Na2TlBiI4Br2 (space group P1) by vdW-DF-C09 (remark: doubtful: it includes the strain energy of another functional's geometry) -> ΔH_mix relative to Na2TlBiI6 (R3) and Na2TlBiBr6 (R3) 6.800 meV atom⁻¹